Relaxed structures from a DFT study of a Ga dangling bond (backed by three As) near the interface of Al2O3 on In0.5Ga0.5As(110)

They can include metastable forms and reference structures, such as a clean host or a free molecule. Learned potentials proposed many of the starting structures, and made any amorphous part.

A reaction's end (Al60As54Ga30H5In24O90, charge -1), relaxed in r2SCAN:
263
Lattice="11.849 0 0 0 12.4576 0 0.4713 -0.3127 30.4117" pbc="T T T"
As 1.663 4.152 0.101
As 1.623 8.264 0.15
As 7.336 8.29 0.151
As 1.639 0.019 0.277
As 7.807 4.184 0.436
Ga 3.091 6.225 0.46
Ga 9.065 1.94 0.637
Ga 8.875 6.487 0.645
Ga 8.905 10.049 0.72
Ga 2.794 2.129 0.814
Ga 2.748 10.326 0.756
As 7.72 12.302 0.766
H 8.554 12.357 2.033
In 0.221 4.15 2.317
In 0.275 8.242 2.413
In 6.043 8.239 2.443
In 6.099 4.193 2.486
As 10.435 6.223 2.523
In 0.161 12.376 2.461
As 10.49 2.05 2.615
As 4.459 2.131 2.592
As 4.418 6.193 2.56
As 4.385 10.282 2.574
As 10.438 10.258 2.617
In 5.85 12.408 2.662
As 1.69 4.135 4.542
As 7.612 -0.038 4.637
Ga 9.01 2.041 4.632
As 7.662 4.124 4.598
Ga 3.114 6.17 4.637
Ga 9.039 6.202 4.604
As 1.738 8.238 4.601
As 7.628 8.258 4.558
Ga 8.992 10.327 4.636
As 1.717 12.409 4.591
Ga 3.057 2.064 4.657
Ga 3.062 10.325 4.666
In 0.116 4.109 6.644
In 0.118 -0.045 6.67
In 6.05 -0.03 6.745
As 4.44 2.04 6.716
As 10.369 2.027 6.704
In 6.067 4.101 6.697
As 4.459 6.169 6.702
As 10.365 6.181 6.691
In 6.054 8.247 6.664
In 0.11 8.255 6.656
As 4.466 10.336 6.696
As 10.361 10.337 6.69
Ga 3.073 6.176 8.746
As 1.712 8.259 8.742
Ga 3.08 10.333 8.741
As 1.711 -0.047 8.756
As 7.653 -0.035 8.814
Ga 3.073 2.038 8.788
Ga 9.026 2.035 8.793
As 1.7 4.108 8.751
As 7.651 4.097 8.795
Ga 9.017 6.175 8.779
As 7.647 8.248 8.754
Ga 8.999 10.334 8.754
In 11.967 -0.051 10.839
As 4.458 6.162 10.793
In 6.053 8.235 10.836
In 11.965 8.252 10.829
As 4.482 10.331 10.777
As 10.355 10.329 10.815
In 6.043 -0.021 10.889
As 4.431 2.03 10.873
As 10.371 2.031 10.877
In 6.059 4.086 10.89
In 11.982 4.095 10.863
As 10.372 6.167 10.866
Ga 3.108 6.156 12.842
Ga 3.138 10.312 12.826
Ga 8.924 10.347 12.83
As 1.75 -0.09 12.909
As 1.76 4.085 12.935
As 1.755 8.246 12.885
As 7.614 8.238 12.944
As 7.614 -0.006 12.987
Ga 3.122 2.002 12.987
Ga 8.999 2.051 12.96
As 7.609 4.118 13.023
Ga 9.008 6.175 12.95
In 11.826 -0.098 14.825
As 4.605 10.404 14.847
As 4.383 6.155 14.947
In 11.937 8.312 14.916
As 10.264 10.286 14.859
As 10.445 2.061 14.997
In 12.06 4.1 15.036
As 10.437 6.164 15.012
In 6.008 8.194 15.037
As 4.458 2 15.134
In 6.023 4.082 15.157
In 6.275 0.045 15.275
Ga 2.757 10.334 16.362
Ga 2.627 6.444 16.645
As 1.594 -0.035 16.925
Ga 8.906 10.264 16.921
Ga 2.85 2.076 17.027
As 7.947 3.822 17.027
Ga 9.052 6.016 17.054
As 7.58 8.055 17.165
As 1.423 8.511 17.167
As 1.504 4.296 17.321
As 7.835 -0.008 17.418
Ga 9.631 1.787 17.359
H 4.541 11.439 17.819
H 5.245 11.667 17.957
O 3.576 6.62 18.305
O 10.33 9.989 18.286
H 7.219 3.962 18.355
O 10.892 2.833 18.489
O 3.405 1.425 18.937
O 9.983 5.538 18.912
O 10.474 0.5 19.053
O 4.976 4.045 19.145
Al 11.367 4.455 19.144
Al 10.969 11.349 19.206
Al 2.102 0.133 19.299
Al 3.776 5.263 19.385
O 5.098 9.06 19.5
Al 3.839 7.833 19.552
Al 7.036 8.439 19.587
Al 9.738 9.096 19.72
O 8.045 9.87 19.671
O 0.779 11.183 19.736
O 8.758 7.66 19.904
Al 11.186 1.829 19.993
Al 4.023 2.669 20.017
O 6.278 11.54 20.118
O 2.77 4.068 20.246
O 3.201 11.214 20.16
O 1.116 1.345 20.302
Al 8.989 6.024 20.286
O 2.277 8.331 20.345
O 5.931 2.284 20.442
Al 6.248 4.003 20.395
O 0.703 5.68 20.429
Al 4.857 10.596 20.359
O 4.499 6.493 20.506
Al 1.866 10.074 20.506
O 7.328 5.399 20.556
O 11.295 8.538 20.657
Al 6.315 0.662 20.791
O 10.951 3.598 20.785
O 10.064 10.735 20.765
Al 8.097 11.181 20.771
Al 0.779 7.374 20.915
O 8.047 0.509 21.13
O 6.641 7.963 21.351
Al 1.661 4.593 21.517
Al 5.913 6.317 21.589
O 10.676 1.176 21.709
O 3.547 2.144 21.707
Al 1.862 1.771 21.83
O 5.427 4.492 21.912
O 9.816 5.926 21.908
Al 11.182 9.944 21.971
O 5.215 0.388 22.088
O 1.198 9.958 22.145
O 4.958 10.165 22.119
Al 9.017 1.396 22.245
Al 10.205 4.191 22.278
O 7.759 10.458 22.399
Al 6.448 9.24 22.548
O 8.742 3.127 22.628
O 1.142 3.186 22.557
O 2.623 5.428 22.732
O 0.566 7.066 22.724
O 1.422 0.481 22.99
Al 4.819 1.958 23.02
Al 10.627 7.14 23.028
Al 11.473 0.408 23.082
O 5.194 6.589 23.169
O 10.42 8.869 23.172
Al 4.329 5.015 23.346
O 11.038 11.226 23.299
Al 4.75 11.587 23.261
O 8.943 0.418 23.724
Al 1.97 9.654 23.714
O 11.13 4.375 23.758
O 2.893 8.169 23.828
O 6.45 1.942 23.898
Al 1.965 6.609 23.93
Al 7.96 11.364 23.952
Al 7.589 3.282 24.125
O 4.28 3.407 24.069
O 4.092 0.718 24.186
O 6.141 8.721 24.182
O 3.214 10.876 24.151
O 6.261 11.668 24.191
Al 0.471 2.983 24.339
O 11.184 1.544 24.394
Al 4.529 7.639 24.41
Al 2.346 0.557 24.521
Al 10.717 10.019 24.596
O 6.92 4.743 24.656
O 10.137 6.714 24.652
O 3.605 6.019 24.92
O 0.698 9.662 24.905
O 2.07 2.23 24.984
O 8.861 10.247 24.955
Al 9.498 1.26 25.247
Al 6.001 0.637 25.296
Al 11.242 5.326 25.297
O 8.817 2.904 25.361
O 0.914 6.389 25.406
Al 3.7 2.785 25.607
O 12.103 3.832 25.897
Al 6.559 8.505 25.903
O 7.726 0.449 25.972
Al 3.335 11.023 25.994
O 2.055 -0.216 26.065
O 7.528 7.007 26.074
O 4.825 8.174 26.13
Al 9.278 7.026 26.181
Al 6.856 5.306 26.288
O 4.949 11.471 26.307
O 5.037 1.806 26.352
O 10.776 10.316 26.362
Al 3.784 5.605 26.655
O 2.998 3.984 26.763
O 10.193 5.634 26.782
O 2.529 9.697 26.824
Al 0.659 9.942 26.765
Al 8.989 10.095 26.787
O 10.084 1.407 26.894
O 7.14 9.817 26.924
O 5.379 5.434 27.08
Al 8.991 3.05 27.166
Al 1.187 6.82 27.156
Al 1.332 3.665 27.311
O 9.454 8.372 27.295
O 2.906 6.958 27.439
O 7.74 4.313 27.484
Al 3.742 8.56 27.529
O 12.15 8.278 27.576
Al 7.94 0.34 27.743
Al 5.77 10.737 27.699
O 0.956 1.955 27.832
Al 1.769 0.295 27.877
O 0.74 5.282 27.966
O 0.509 11.424 27.961
O 9.087 11.457 27.977
Al 4.982 1.216 28.099
O 3.422 0.54 28.23
O 6.296 -0.122 28.305
Al 11.097 1.84 28.253
O 8.034 1.996 28.276
O 10.415 3.495 28.324
Al 10.856 5.203 28.375
O 4.743 9.589 28.483
Al 10.675 8.256 28.63
Al 10.737 11.465 28.792
Al 6.954 3.336 28.868
O 5.43 2.583 29.039
O 10.515 6.615 29.352
O 10.729 0.678 29.495
O 10.589 9.807 29.497
H 4.643 5.926 29.731

A reaction's end (Al60As54Ga30H5In24O90, charge -1), relaxed in r2SCAN:
263
Lattice="11.849 0 0 0 12.4576 0 0.4713 -0.3127 30.4117" pbc="T T T"
As 1.655 4.106 0.146
As 1.63 8.214 0.195
As 7.369 8.262 0.183
As 1.634 12.41 0.315
As 7.821 4.15 0.437
Ga 3.097 6.17 0.492
Ga 9.078 1.907 0.651
Ga 8.907 6.458 0.667
Ga 8.944 10.035 0.729
Ga 2.739 10.276 0.829
As 7.734 12.281 0.804
Ga 2.759 2.071 0.866
H 8.538 12.297 2.088
In 0.235 4.106 2.366
In 6.121 4.144 2.508
In 0.287 8.199 2.457
In 6.068 8.189 2.475
In 0.177 12.335 2.51
As 10.492 2.01 2.635
As 4.461 2.091 2.62
As 4.439 6.143 2.585
As 10.448 6.179 2.559
As 4.41 10.231 2.62
As 10.452 10.22 2.647
In 5.851 12.372 2.712
As 1.703 4.082 4.585
As 7.669 4.068 4.627
Ga 9.048 6.148 4.64
As 1.745 8.183 4.646
As 7.639 8.201 4.595
As 1.735 12.36 4.639
Ga 3.074 2.016 4.702
Ga 9.011 1.981 4.662
Ga 3.135 6.12 4.673
Ga 3.078 10.269 4.714
Ga 9.004 10.271 4.671
As 7.612 12.359 4.683
As 10.376 1.965 6.726
In 0.128 4.044 6.691
In 6.071 4.043 6.731
As 4.463 6.11 6.743
As 10.379 6.12 6.718
In 0.128 8.194 6.721
In 6.063 8.185 6.709
As 4.463 10.266 6.75
As 10.376 10.276 6.721
In 0.13 12.352 6.72
As 4.449 1.976 6.76
In 6.051 12.356 6.8
Ga 3.069 1.958 8.836
Ga 9.03 1.959 8.824
As 1.703 4.032 8.794
As 7.658 4.026 8.816
Ga 3.07 6.112 8.795
Ga 9.027 6.106 8.808
As 1.696 8.184 8.825
As 7.662 8.181 8.787
Ga 3.074 10.257 8.809
Ga 9.018 10.264 8.799
As 1.706 12.336 8.81
As 7.661 12.346 8.855
As 4.462 6.094 10.823
As 4.491 10.259 10.822
In 6.06 -0.111 10.948
As 4.43 1.937 10.908
As 10.368 1.954 10.906
In 6.033 4.005 10.892
In 11.981 4.022 10.913
As 10.357 6.082 10.888
In 6.061 8.167 10.875
As 10.37 10.247 10.857
In 11.979 12.33 10.924
In 11.961 8.164 10.952
Ga 3.095 6.093 12.87
Ga 3.206 10.226 12.921
Ga 8.966 10.206 12.896
Ga 3.094 1.923 13.019
Ga 8.955 1.942 12.973
As 1.749 4.014 12.983
As 7.542 3.999 13.023
Ga 8.988 6.012 12.982
As 7.614 8.106 12.969
As 1.769 8.176 12.983
As 1.766 12.277 12.979
As 7.636 12.313 13.034
In 11.834 -0.118 14.922
As 10.435 2.033 14.949
As 10.463 6.295 14.889
As 10.376 10.185 14.889
In 11.946 4.136 15.039
As 4.278 6.136 15.023
As 4.614 10.346 14.984
As 4.472 1.907 15.128
In 5.922 4.056 15.146
In 5.998 8.152 15.069
In 6.281 -0.055 15.325
In 0.672 8.734 15.337
Ga 2.677 10.05 16.463
Ga 2.411 6.092 16.699
Ga 9.057 6.027 16.899
Ga 8.98 10.253 16.903
Ga 2.842 1.885 16.989
As 7.872 3.869 16.964
As 1.655 12.255 16.959
Ga 9.504 1.85 17.237
As 7.606 8.056 17.157
As 1.479 3.929 17.33
As 7.856 -0.031 17.444
As 0.31 7.174 17.377
H 3.158 9.295 17.954
O 3.413 6.621 18.226
H 7.198 3.972 18.323
H 1.044 8.11 18.332
O 10.375 9.975 18.296
O 10.707 2.808 18.445
O 3.444 1.418 18.925
O 9.85 5.456 18.878
O 10.48 0.461 19.066
O 4.937 4.106 19.092
Al 11.275 4.431 19.051
Al 11.008 11.338 19.212
Al 2.123 0.141 19.292
Al 3.783 7.995 19.291
Al 3.752 5.348 19.373
O 5.181 9.111 19.484
Al 7.029 8.487 19.57
Al 9.74 9.113 19.727
O 8.058 9.906 19.657
O 0.805 11.177 19.765
Al 11.158 1.819 19.938
O 8.755 7.688 19.887
Al 4.001 2.722 19.968
O 6.279 11.601 20.071
O 2.77 4.121 20.23
Al 8.947 6.047 20.25
O 3.234 11.264 20.196
O 1.113 1.37 20.258
Al 6.203 4.074 20.34
O 4.509 6.643 20.349
O 2.279 8.384 20.326
Al 4.888 10.626 20.347
O 5.931 2.352 20.415
O 0.689 5.715 20.44
O 7.284 5.451 20.524
Al 1.914 10.113 20.547
Al 6.318 0.722 20.74
O 10.973 3.602 20.724
O 11.273 8.55 20.693
Al 8.109 11.232 20.738
O 10.069 10.752 20.771
Al 0.79 7.41 20.878
O 8.049 0.562 21.1
O 6.666 8.01 21.346
Al 1.641 4.628 21.486
Al 5.849 6.407 21.505
O 10.679 1.21 21.692
O 3.545 2.168 21.665
Al 1.857 1.8 21.782
O 5.348 4.577 21.834
O 9.809 5.947 21.865
Al 11.183 9.967 21.973
O 5.258 0.445 22.073
O 4.981 10.215 22.116
Al 9.021 1.433 22.221
Al 10.231 4.221 22.213
O 1.198 9.992 22.161
O 7.76 10.515 22.381
O 1.145 3.208 22.527
Al 6.464 9.278 22.534
O 8.759 3.168 22.598
O 2.596 5.463 22.716
O 0.564 7.12 22.713
O 1.428 0.514 22.957
Al 4.823 2.007 22.972
Al 10.62 7.179 22.979
Al 11.48 0.439 23.054
O 5.149 6.653 23.103
O 10.414 8.907 23.19
Al 4.77 11.643 23.239
Al 4.303 5.068 23.295
O 11.039 11.264 23.302
O 8.936 0.466 23.709
O 11.139 4.406 23.709
Al 1.964 9.695 23.718
O 2.885 8.215 23.839
O 6.46 2.01 23.878
Al 1.949 6.656 23.9
Al 7.962 11.408 23.931
O 4.286 3.455 24.025
Al 7.619 3.338 24.094
O 3.206 10.933 24.134
O 4.102 0.771 24.152
O 6.153 8.751 24.17
O 6.266 11.722 24.199
Al 0.475 3.015 24.292
O 11.193 1.574 24.371
Al 4.527 7.678 24.383
Al 2.36 0.583 24.481
O 6.938 4.788 24.639
O 10.128 6.733 24.612
Al 10.715 10.062 24.598
O 3.615 6.056 24.895
O 0.698 9.711 24.918
O 2.071 2.259 24.959
O 8.861 10.306 24.958
Al 9.519 1.304 25.222
Al 11.237 5.359 25.248
Al 6.032 0.727 25.251
O 8.837 2.949 25.342
O 0.911 6.42 25.389
Al 3.704 2.82 25.558
O 12.094 3.863 25.852
Al 6.558 8.535 25.89
O 2.063 -0.173 26.041
O 7.727 0.515 25.964
Al 3.324 11.044 25.972
O 7.53 7.039 26.067
Al 9.282 7.055 26.146
O 4.823 8.207 26.111
O 5.026 1.833 26.33
Al 6.858 5.338 26.275
O 4.926 11.471 26.318
O 10.772 10.339 26.376
Al 3.791 5.638 26.623
O 3.002 4.015 26.725
O 10.208 5.672 26.755
O 2.522 9.731 26.829
Al 0.655 9.967 26.77
Al 8.983 10.122 26.784
O 10.097 1.439 26.876
O 7.139 9.84 26.925
Al 8.993 3.074 27.147
O 5.382 5.466 27.069
Al 1.19 6.839 27.135
Al 1.332 3.69 27.242
O 9.454 8.39 27.282
O 2.908 6.985 27.425
O 7.74 4.334 27.474
Al 3.746 8.586 27.509
O 12.155 8.296 27.582
Al 7.922 0.367 27.726
Al 5.758 10.752 27.696
Al 1.766 0.346 27.811
O 0.949 1.998 27.811
O 0.755 5.29 27.946
O 0.503 11.483 27.955
O 9.077 11.492 27.978
Al 4.966 1.241 28.077
Al 11.092 1.877 28.242
O 6.285 -0.098 28.297
O 3.395 0.593 28.254
O 8.051 2.016 28.271
O 10.41 3.528 28.311
Al 10.867 5.228 28.343
O 4.748 9.589 28.489
Al 10.669 8.268 28.619
Al 6.962 3.348 28.85
Al 10.728 11.499 28.784
O 5.438 2.604 29.014
O 10.52 6.62 29.349
O 10.706 0.727 29.501
O 10.588 9.829 29.486
H 4.638 5.867 29.755

A reaction's end (Al60As54Ga30H5In24O90, charge -1), relaxed in r2SCAN:
263
Lattice="11.849 0 0 0 12.4576 0 0.4713 -0.3127 30.4117" pbc="T T T"
As 1.668 4.157 0.093
As 1.625 8.269 0.145
As 7.332 8.287 0.145
As 1.643 0.028 0.272
As 7.805 4.182 0.435
Ga 3.093 6.231 0.456
Ga 9.059 1.937 0.64
Ga 8.871 6.485 0.643
Ga 8.901 10.043 0.719
Ga 2.75 10.333 0.747
Ga 2.805 2.137 0.801
As 7.717 12.3 0.766
H 8.554 12.351 2.031
In 0.223 4.156 2.308
In 0.273 8.249 2.406
In 6.04 8.247 2.437
In 6.098 4.201 2.484
As 10.436 6.228 2.516
In 0.161 12.382 2.452
As 4.46 2.139 2.586
As 10.491 2.057 2.611
As 4.417 6.2 2.558
As 4.385 10.292 2.567
As 10.436 10.265 2.611
In 5.85 12.417 2.662
As 1.689 4.145 4.534
As 7.628 8.27 4.548
As 1.716 -0.037 4.583
As 7.612 -0.026 4.635
Ga 3.057 2.075 4.648
Ga 9.009 2.053 4.628
As 7.663 4.137 4.593
Ga 3.111 6.181 4.634
Ga 9.04 6.214 4.596
As 1.737 8.249 4.593
Ga 8.992 10.338 4.632
Ga 3.061 10.337 4.657
In 0.115 4.123 6.636
In 0.11 8.271 6.648
In 0.117 -0.03 6.662
In 6.05 -0.015 6.742
As 10.368 2.042 6.699
As 4.44 2.054 6.705
In 6.064 4.116 6.689
As 4.456 6.184 6.698
As 10.367 6.197 6.68
In 6.052 8.262 6.651
As 4.466 10.351 6.684
As 10.361 10.352 6.684
As 1.712 -0.027 8.746
As 1.701 4.124 8.741
Ga 3.07 6.194 8.745
As 1.711 8.278 8.733
As 7.646 8.266 8.738
Ga 3.077 10.352 8.726
Ga 8.998 10.352 8.748
As 7.652 -0.018 8.812
Ga 3.077 2.056 8.776
Ga 9.022 2.054 8.785
As 7.65 4.117 8.784
Ga 9.018 6.193 8.765
In 11.961 -0.027 10.825
As 4.451 6.181 10.796
As 10.379 6.186 10.845
In 6.046 8.254 10.813
In 11.968 8.274 10.823
As 4.481 10.355 10.757
As 10.356 10.351 10.806
In 6.042 0.002 10.888
As 4.431 2.052 10.861
As 10.367 2.055 10.868
In 6.057 4.109 10.877
In 11.986 4.114 10.853
Ga 3.133 10.356 12.801
Ga 8.922 10.379 12.82
As 1.739 -0.057 12.896
Ga 8.986 2.066 12.946
As 1.759 4.11 12.928
Ga 3.106 6.183 12.854
Ga 9.019 6.189 12.928
As 1.758 8.277 12.88
As 7.635 8.257 12.9
As 7.599 0.014 12.996
Ga 3.122 2.028 12.976
As 7.608 4.14 13.007
In 11.813 -0.082 14.816
As 4.612 10.449 14.808
In 11.92 8.327 14.898
As 10.25 10.304 14.856
As 10.43 2.077 14.982
In 12.053 4.109 15.023
As 4.381 6.193 14.964
As 10.434 6.173 14.993
In 6.034 8.225 14.978
As 4.454 2.03 15.127
In 6.015 4.113 15.135
In 6.269 0.079 15.306
Ga 2.703 10.388 16.26
Ga 2.597 6.442 16.667
As 1.587 -0.002 16.918
Ga 8.904 10.278 16.93
Ga 2.859 2.093 17.029
As 7.936 3.855 17.006
Ga 9.065 6.037 17.048
As 1.413 8.546 17.132
H 4.212 8.619 17.13
As 7.582 8.072 17.157
Ga 9.597 1.815 17.334
As 1.476 4.295 17.315
As 7.83 0.009 17.447
H 4.925 8.62 17.353
H 7.194 3.999 18.323
O 10.327 9.978 18.291
O 3.492 6.587 18.365
O 10.864 2.813 18.486
O 3.42 1.392 18.946
O 9.981 5.523 18.917
O 10.47 0.476 19.071
Al 11.358 4.434 19.136
O 4.97 4.027 19.162
Al 10.972 11.332 19.216
Al 2.107 0.117 19.297
Al 3.766 5.236 19.422
Al 3.842 7.806 19.587
Al 7.039 8.42 19.615
O 5.113 9.028 19.588
Al 9.739 9.079 19.723
O 8.045 9.852 19.685
O 0.787 11.168 19.729
O 8.757 7.641 19.901
Al 11.18 1.807 19.991
Al 4.023 2.641 20.026
O 3.21 11.184 20.146
O 6.262 11.526 20.095
O 1.117 1.329 20.3
O 2.761 4.035 20.261
Al 8.991 6.006 20.291
Al 6.243 3.986 20.411
O 0.707 5.665 20.441
O 2.277 8.315 20.359
Al 4.86 10.578 20.404
O 5.931 2.268 20.456
O 4.522 6.466 20.521
Al 1.865 10.057 20.507
O 7.332 5.375 20.568
O 11.296 8.521 20.662
Al 6.308 0.64 20.783
O 10.96 3.579 20.782
O 10.065 10.716 20.773
Al 8.1 11.167 20.777
Al 0.778 7.356 20.924
O 8.039 0.49 21.135
O 6.67 7.935 21.387
Al 1.652 4.573 21.527
Al 5.929 6.295 21.614
O 10.674 1.163 21.715
O 3.547 2.119 21.717
Al 1.859 1.752 21.832
O 5.433 4.472 21.933
O 9.819 5.908 21.911
Al 11.181 9.926 21.978
O 5.221 0.365 22.096
O 1.198 9.949 22.148
Al 9.013 1.379 22.247
O 4.964 10.149 22.154
Al 10.211 4.172 22.277
O 7.757 10.448 22.406
O 8.744 3.112 22.628
O 1.141 3.164 22.566
Al 6.456 9.22 22.57
O 2.62 5.412 22.738
O 0.565 7.055 22.733
O 1.42 0.463 22.994
Al 4.821 1.942 23.025
Al 10.625 7.124 23.034
Al 11.47 0.393 23.087
O 5.19 6.572 23.184
O 10.417 8.853 23.18
O 11.034 11.211 23.305
Al 4.754 11.577 23.284
Al 4.324 5 23.358
O 8.942 0.406 23.729
Al 1.968 9.643 23.72
O 11.131 4.358 23.761
O 2.892 8.157 23.837
O 6.453 1.932 23.903
Al 1.963 6.596 23.936
Al 7.962 11.353 23.958
Al 7.594 3.272 24.126
O 4.278 3.391 24.077
O 4.094 0.706 24.194
O 6.141 8.704 24.202
O 3.206 10.869 24.162
O 6.267 11.66 24.208
Al 0.472 2.964 24.347
O 11.184 1.526 24.402
Al 4.526 7.625 24.424
Al 2.346 0.535 24.525
Al 10.715 10.005 24.603
O 6.925 4.732 24.658
O 10.133 6.696 24.657
O 3.598 6.004 24.929
O 0.696 9.649 24.911
O 2.069 2.209 24.991
O 8.859 10.234 24.962
Al 6.012 0.636 25.301
Al 9.499 1.248 25.253
Al 11.239 5.309 25.301
O 8.819 2.893 25.364
O 0.909 6.375 25.41
Al 3.697 2.766 25.614
O 12.102 3.817 25.903
Al 6.555 8.487 25.922
O 7.731 0.443 25.981
Al 3.329 11.009 26.007
O 2.05 -0.231 26.074
O 7.525 6.99 26.088
O 4.821 8.156 26.147
Al 9.275 7.01 26.185
Al 6.854 5.29 26.292
O 4.945 11.449 26.316
O 5.041 1.794 26.358
O 10.774 10.304 26.368
Al 3.78 5.588 26.663
O 2.995 3.967 26.769
O 10.189 5.617 26.786
O 2.525 9.682 26.835
Al 0.657 9.93 26.772
Al 8.987 10.081 26.793
O 10.083 1.397 26.901
O 7.139 9.802 26.937
O 5.376 5.412 27.082
Al 8.99 3.036 27.171
Al 1.183 6.807 27.159
Al 1.33 3.652 27.319
O 9.452 8.358 27.297
O 2.901 6.942 27.447
O 7.738 4.297 27.487
Al 3.737 8.545 27.544
O 12.146 8.265 27.579
Al 5.767 10.722 27.709
Al 7.94 0.328 27.751
O 0.954 1.943 27.841
Al 1.766 0.283 27.886
O 0.736 5.27 27.97
O 0.506 11.411 27.969
O 9.086 11.445 27.983
Al 4.984 1.202 28.103
O 3.423 0.528 28.227
O 6.296 -0.135 28.311
Al 11.095 1.828 28.26
O 8.033 1.984 28.284
O 10.413 3.482 28.332
Al 10.853 5.19 28.38
O 4.739 9.576 28.497
Al 10.672 8.245 28.632
Al 10.735 11.454 28.797
Al 6.951 3.324 28.872
O 5.428 2.568 29.048
O 10.512 6.604 29.355
O 10.725 0.667 29.503
O 10.587 9.795 29.5
H 4.647 5.934 29.73
